Simulation summary

DFT (r2SCAN) run on GaN (gallium mononitride) (space group #186), ordered alloy with Al substituting for 1 of 8 Ga atoms, wurtzite, charge-neutral Ga7AlN8 supercell, space group P3m1, uniaxial tension along [0001], other stress components relaxed (remark: not checked against measurements; earlier instabilities weren't tested) finished: ideal tensile strength σ_ideal at the first Cauchy stress maximum = 35.4 GPa, engineering strain corresponding to the ideal tensile strength = 13.4 %, change in ideal tensile strength relative to the pure host = 2.4 %
DFT (r2SCAN) run on Ni3Al (trinickel aluminide) (space group #221), L12-ordered, fully relaxed [111] tensile test (remark: the same calculation in PBEsol missed its lab check; in PBEsol an instability sets in before the peak) finished: ideal tensile strength σ_ideal at the first Cauchy stress maximum = 35.6 GPa
RPBE run on a perfect crystal of fcc Cu, pulled normal to (221) at 0 K with the lateral lattice held and no shear, in its smallest cell, which allows no slip (remark: not checked against measurements) finished: theoretical strength σ_th (maximum normal stress in tension) = 17.5 GPa
HSE06 on r2SCAN geometries run on CdS (space group F-43m), in tension along [111], other stresses relaxed (remark: the same calculation in r2SCAN missed its lab check) finished: ideal tensile strength (ITS) estimate at the critical strain from r2SCAN = 9.98 GPa
DFT (r2SCAN) run on HfO2 (hafnium dioxide) (space group #29), polar o-phase (b < c < a setting), uniaxial tensile stress along [010], lateral stresses relaxed (remark: this method missed its lab check) finished: ideal tensile strength σ_ideal at the first Cauchy stress maximum = 42.8 GPa, theoretical strength as a fraction of the modulus of elasticity E = 0.124
RPBE run on BN (boron nitride) (space group #186), hexagonal wurtzite, tensile loading parallel to [10-10], cell otherwise free to deform (remark: the same calculation in r2SCAN missed its lab check) finished: ideal tensile strength σ_ideal at the first Cauchy stress maximum = 61.8 GPa
RPBE run on Fe (elemental iron) (space group #229), under uniaxial tension along [110], all other stress components relaxed (remark: the same calculation in PBEsol missed its lab check; functionals differ widely for this metal; in PBEsol an instability sets in before the peak) finished: ideal tensile strength σ_ideal at the first Cauchy stress maximum = 30.4 GPa
RPBE run on Ru (elemental ruthenium) (space group #225), under uniaxial tension along [221], all other stress components relaxed (remark: the same calculation in r2SCAN missed its lab check; in r2SCAN an instability sets in before the peak) finished: ideal tensile strength σ_ideal at the first Cauchy stress maximum = 38.2 GPa
DFT (r2SCAN) run on Mo (molybdenum) (space group #229), ordered alloy with Pt substituting for 1 of 16 Mo atoms, charge-neutral Mo15Pt cell with Pm-3m symmetry, uniaxial tensile loading along [100], all other stress components relaxed to zero (remark: not checked against measurements; earlier instabilities weren't tested) finished: ideal tensile strength σ_ideal at the first Cauchy stress maximum = 22.7 GPa, engineering strain corresponding to the ideal tensile strength = 11.2 %, change in ideal tensile strength relative to the pure host = -28.2 %
DFT (r2SCAN) run on ZrC (space group Fm-3m), in tension along [110], other stresses relaxed (remark: this method missed its lab check; in r2SCAN an instability sets in before the peak) finished: ideal tensile strength σ_ideal at the first Cauchy stress maximum = 54.2 GPa, theoretical strength as a fraction of the modulus of elasticity E = 0.134
DFT (PBEsol) run on Ti2AlN (space group #194), MAX phase, uniaxial tension along [0001], all other stress components relaxed (remark: the same calculation in r2SCAN missed its lab check) finished: ideal tensile strength σ_ideal at the first Cauchy stress maximum = 29.7 GPa